{"compound": "wurtzite gallium(III) nitride", "system": "B–Ca complex (B_Ga–Ca_Ga), charge 0, spin 1/2, about Cs symmetry, nucleus: N with 4 Ga at 1.94 to 1.95 Å, 2.99 Å from the atom with the most spin, mean of 2 alike", "method": "HSE", "isotropic ¹⁴N hfcc [MHz]": 4.42, "¹⁴N anisotropic hyperfine constant b (A∥ = a + 2b) [MHz]": 2.62, "net spin within the atom's Voronoi cell [electrons]": 0.046, "integrated s spin density inside the atomic PAW sphere [electrons]": 0.002, "p contribution to the site's PAW-sphere spin magnetisation [electrons]": 0.034}
{"compound": "2H-aluminum nitride", "system": "Cr-on-Al substitution, charge +1, spin 1, about C3v symmetry, nucleus: N with 1 Cr at 1.89 Å and 3 Al at 1.93 Å, 1.89 Å from the atom with the most spin", "method": "r2SCAN on HSE06 geometries", "remark": "in a test radical the isotropic part was over 25% off the all-electron value", "isotropic ¹⁴N hfcc [MHz]": -2.23, "¹⁴N anisotropic hyperfine constant b (A∥ = a + 2b) [MHz]": -0.99}
{"compound": "h-boron nitride", "system": "Si–vacancy complex (Si_B–V_N), at the measured lattice, charge +1, spin 1/2, about C2 symmetry, nucleus: N with 3 B at 1.42 to 1.47 Å, 1.42 Å from the atom with the most spin, mean of 2 alike", "method": "r2SCAN on HSE06 geometries", "remark": "in a test radical the isotropic part was over 25% off the all-electron value", "isotropic ¹⁴N hfcc [MHz]": 2.57, "¹⁴N anisotropic hyperfine constant b (A∥ = a + 2b) [MHz]": 0.92}